{"compound": "diruthenium phosphide (Ru2P)", "space_group": "Pnma", "system": "(210) slab", "method": "PET-MAD (on structures that it relaxed, not DFT)", "dissociative adsorption barrier of gas-phase CO (MLIP, on MLIP-relaxed structures) [eV]": 0.69, "activation energy for CO* dissociation (ML potential energies and geometries) [eV]": 2.95}